We ran Eliashberg theory (on r2SCAN's linear response, with PBEsol's spin-orbit correction) on rhombohedral ReZr8 [R-3] (spin-orbit: if heavy) and found that its superconducting transition temperature from isotropic Eliashberg theory is 11.4 K, its anisotropic Eliashberg Tc with the r2SCAN functional (incl. SOC correction, if any) is 11.0 K, its λ is 1.51, its logarithmic average phonon frequency ω_log in r2SCAN, including any spin-orbit correction is 8.6 meV, its γ (r2SCAN, with SOC correction if any) is 64.19 mJ/(mol K²) and its r2SCAN London penetration depth λ_L in the clean limit, including any SOC correction is 101 nm.
When orthorhombic PtSSi [Pca21] (temperature: 300) is calculated with r2SCAN+rVV10, the max. principal κ_L (300 K, BTE, r2SCAN) is 44.31 W/m-K, the r2SCAN-BTE orientationally averaged lattice thermal conductivity at 300 K in the isotopically pure limit is 38.98 W/m-K, the relative weight of four-phonon processes in the scattering of heat-conducting phonons at 300 K (r2SCAN Boltzmann transport) is 4.0 %, the thermal-conductivity-weighted median phonon mean free path at 300 K from r2SCAN BTE calculations is 216.9 nm, the κ_ph,a (300 K, r2SCAN BTE) is 40.09 W/m-K and the b-axis lattice thermal conductivity at 300 K from the Boltzmann transport equation with r2SCAN is 29.28 W/m-K.
When rhombohedral Ba2Re6S11 [R-3c] is calculated with r2SCAN with the gap of HSE06, with independent particles, the thin-film extinction coefficient (k) at λ = 193 nm is 2.10 and the n (film, λ = 193 nm) is 2.37.
When tetragonal Hg2Te3Zn [I-4m2] is calculated with r2SCAN, the ρ_calc is 7.13 g/cm3, the energy relative to competing phases is 12 meV atom⁻¹ and the atomization energy per atom is 1.84 eV per atom.